[DFT-r2SCAN] ZnCo4Ti3 in #166, Mn at the Ti position (14-fold site), 1 out of 12 (remark: doubtful): energy of substitution = 0.58 eV
[BEEF-vdW] Rb2LiTiCl6 in P-3m1, neutral Rb interstitial, 30-atom cell: computed largest energy gap near the Fermi level = 2.715 eV, computed electronic gap between occupied and empty levels = 0.000 eV
[PET-OMat-S (machine-learned potential)] Ni3PtCo in #160: formation energy from the elements = 0.03 eV atom⁻¹
[SCAN+rVV10] BiZnAg in #12, Sb at the Zn position, 1 out of 8 (remark: doubtful: it includes the strain energy of another functional's geometry): energy of substitution = 0.62 eV
[PET-OMAD-S (machine-learned potential)] Hf3S2SeTe3 in Cm, neutral Te-on-S antisite (site 2 of 2), 27-atom cell, from the pure elements (remark: doubtful: it includes the strain energy of another functional's geometry): defect formation energy = 1.07 eV
[DFT-HSE06] GaAl2AsSb2 in I-4m2: computed energy band gap = 1.08 eV
[DFT-r2SCAN] (11-20)-oriented CuAg3 surface in #187, t_film = 8.4 Å: density of states within about 0.2 eV of the Fermi energy = 0.268 states/eV per atom
[DFT-PBEsol] Al2Ag3La in #191, Pb at the Al position, 1 out of 12: energy of substitution = 1.02 eV